Computed values

polar orthorhombic (Pca21) Hf0.5Zr0.5O2 with Y on 6.25% of the cation sites, Gd on 6.25% of the cation sites and compensating vacancies on 3.12% of the O sites, stress-free, one quasi-random Hf14Zr14Y2Gd2O62 cell, single domain, axis 1 the long one and 3 along the polarization as counted from fluorite / hybrid DFT (HSE06) (remark: not checked against measurements) / piezoelectric stress constant e33: -0.57 C/m2 / piezoelectric stress constant e31: -0.46 C/m2 / piezoelectric stress constant e32: -1.07 C/m2 / piezoelectric stress constant e15: 0.09 C/m2 / piezoelectric stress constant e24: 0.63 C/m2
polar orthorhombic (Pca21) ZrO2 with Zn on 3.12% of the cation sites and compensating vacancies on 1.56% of the O sites, (111) film at +2% biaxial strain, one quasi-random Zr31ZnO63 cell, single domain, axis 1 the long one and 3 along the polarization as counted from fluorite / DFT (r2SCAN) (remark: not checked against measurements) / piezoelectric stress constant e33: -1.26 C/m2 / piezoelectric stress constant e31: -2.79 C/m2 / piezoelectric stress constant e32: -2.13 C/m2 / piezoelectric stress constant e15: -0.40 C/m2 / piezoelectric stress constant e24: 0.71 C/m2
yttrium- and cerium-doped Pca2_1 Hf0.5Zr0.5O2 with the two dopants on 6.25% and 3.12% of the cation sites respectively and 1.56% of the O sites vacant for charge compensation, unstressed, one Zr15Hf14Y2CeO63 special quasi-random structure, single-domain, long axis labelled 1, positive 3 along the polarization relative to the fluorite parent phase / DFT (LDA) (remark: not checked against measurements) / piezoelectric stress constant e33: -1.47 C/m2 / piezoelectric stress constant e31: -0.72 C/m2 / piezoelectric stress constant e32: -1.49 C/m2 / piezoelectric stress constant e15: -0.03 C/m2 / piezoelectric stress constant e24: 0.74 C/m2
polar Pca2₁ phase of HfO2 with 3.12 cat.% Si and 3.12 cat.% Ti, unstressed, one Hf30SiTiO64 special quasi-random structure, single-domain, long axis labelled 1, positive 3 along the polarization relative to the fluorite parent phase / r2SCAN+rVV10 (remark: not checked against measurements) / piezoelectric stress constant e33: -1.79 C/m2 / piezoelectric stress constant e31: -2.76 C/m2 / piezoelectric stress constant e32: -1.89 C/m2 / piezoelectric stress constant e15: -0.58 C/m2 / piezoelectric stress constant e24: 0.77 C/m2